Q: What does HSE give for a pair made of a B substitutional on Ga and a Fe substitutional on Ga in wurtzite gallium nitride (charge 0, spin 5/2, about C1 symmetry, nucleus: Ga with 4 N at 1.94 to 1.95 Å, 3.17 Å from the atom with the most spin) (remark: the isotropic part lacks core polarization)?
A: The principal value of A(⁶⁹Ga) closest to zero is 4.82 MHz, the gallium-69 hyperfine parameter along the principal axis of second-strongest coupling is 5.57 MHz and the ⁶⁹Ga principal hyperfine coupling constant (largest in magnitude) is 8.32 MHz.

Task: estimate the scalar-relativistic PBE0 result for a pair of neutral Os and Tl atoms in vacuum (lowest state identified, spin-unrestricted SCF) (remark: unlike r2SCAN's).
Answer: N↑ − N↓ at 1.8 Å separation 3

Q: What does r²SCAN give for a free-standing 2.95 nm thick (001) film of NbAs in I41md (20 atomic layers, unlike faces with the top one Nb-terminated, with 8.3 N atoms/nm² adsorbed in an ordered layer on the top face) (remark: this method missed its lab check on elements' work functions)?
A: The average work function of the top and bottom surfaces is 5.98 eV.

Task: estimate the HSE result for a Rh substitutional on Zr in monoclinic zirconium dioxide in P21/c (charge 0, spin 1/2, about C1 symmetry, nucleus: O with 1 Rh at 1.96 Å and 2 Zr at 2.07 to 2.10 Å, 1.96 Å from the atom with the most spin).
Answer: principal component of A(¹⁷O) with the smallest absolute value -1.66 MHz, oxygen-17 hyperfine interaction tensor eigenvalue with the middle absolute value -2.38 MHz, ¹⁷O principal hyperfine coupling constant (largest in magnitude) 4.46 MHz and core correction A1c to the ¹⁷O Fermi-contact hyperfine coupling -2.54 MHz